Simulation summary

* Mg3HgTe4 (P-43m): DD-r²SCANH with spin-orbit coupling excess of the smallest direct bandgap over the fundamental bandgap at the DD-r2SCANH level 0.00 eV
* M-NdNbO4: DD-r²SCANH (remark: 4f levels left out) excess of the smallest direct bandgap over the fundamental bandgap at the DD-r2SCANH level 0.07 eV
* Mg2HgCdS4 (I-4): DD-r²SCANH with spin-orbit coupling excess of the smallest direct bandgap over the fundamental bandgap at the DD-r2SCANH level 0.00 eV
* Zn2PN3 (Cmc21): DD-r²SCANH with spin-orbit coupling excess of the smallest direct bandgap over the fundamental bandgap at the DD-r2SCANH level 0.79 eV
* MgCd3Te4 (P-43m): DD-r²SCANH with spin-orbit coupling excess of the smallest direct bandgap over the fundamental bandgap at the DD-r2SCANH level 0.00 eV
* ZnBeSi2N4 (I-4): DD-r²SCANH with spin-orbit coupling excess of the smallest direct bandgap over the fundamental bandgap at the DD-r2SCANH level 0.18 eV
* rock-salt CaO (Fm-3m): DD-r²SCANH excess of the smallest direct bandgap over the fundamental bandgap at the DD-r2SCANH level 0.43 eV
* Ti3SnO8 (Cmmm): DD-r²SCANH with spin-orbit coupling excess of the smallest direct bandgap over the fundamental bandgap at the DD-r2SCANH level 0.00 eV
* FeSbSe (P21/c): DD-r²SCANH with spin-orbit coupling excess of the smallest direct bandgap over the fundamental bandgap at the DD-r2SCANH level 0.13 eV
* Hg2CdZnS4 (I-42m): DD-r²SCANH with spin-orbit coupling excess of the smallest direct bandgap over the fundamental bandgap at the DD-r2SCANH level 0.00 eV
* CaSi7P10 (P1): DD-r²SCANH excess of the smallest direct bandgap over the fundamental bandgap at the DD-r2SCANH level 0.12 eV
* AgAlSiSe4 (I-4): DD-r²SCANH with spin-orbit coupling excess of the smallest direct bandgap over the fundamental bandgap at the DD-r2SCANH level 0.20 eV
* Ba2Zr3S8 (C2/m): DD-r²SCANH with spin-orbit coupling excess of the smallest direct bandgap over the fundamental bandgap at the DD-r2SCANH level 0.14 eV
* K3GaTe3 (P21/c): DD-r²SCANH with spin-orbit coupling excess of the smallest direct bandgap over the fundamental bandgap at the DD-r2SCANH level 0.00 eV
* K2Nb3F9 (P-1): DD-r²SCANH with spin-orbit coupling excess of the smallest direct bandgap over the fundamental bandgap at the DD-r2SCANH level 0.00 eV
* SrTe3O8 (P42/m): DD-r²SCANH with spin-orbit coupling excess of the smallest direct bandgap over the fundamental bandgap at the DD-r2SCANH level 0.04 eV
* RbLiCl2 (Cmcm): DD-r²SCANH with spin-orbit coupling excess of the smallest direct bandgap over the fundamental bandgap at the DD-r2SCANH level 0.00 eV
* double perovskite Sr2ZnMoO6 (I4/m): DD-r²SCANH with spin-orbit coupling excess of the smallest direct bandgap over the fundamental bandgap at the DD-r2SCANH level 0.19 eV
* AgInS2 (Pna21): DD-r²SCANH with spin-orbit coupling excess of the smallest direct bandgap over the fundamental bandgap at the DD-r2SCANH level 0.00 eV
* Ag2MoO4 (P-1): DD-r²SCANH with spin-orbit coupling excess of the smallest direct bandgap over the fundamental bandgap at the DD-r2SCANH level 0.05 eV
* Sr6P3N (R-3c): DD-r²SCANH with spin-orbit coupling excess of the smallest direct bandgap over the fundamental bandgap at the DD-r2SCANH level 0.00 eV
* K3Nd(PO4)2 (P21/m): DD-r²SCANH (remark: 4f levels left out) excess of the smallest direct bandgap over the fundamental bandgap at the DD-r2SCANH level 0.04 eV
* Al2Ge2O7 (P21/c): DD-r²SCANH with spin-orbit coupling excess of the smallest direct bandgap over the fundamental bandgap at the DD-r2SCANH level 0.00 eV
* La12In20O47Te (P1): DD-r²SCANH with spin-orbit coupling excess of the smallest direct bandgap over the fundamental bandgap at the DD-r2SCANH level 0.00 eV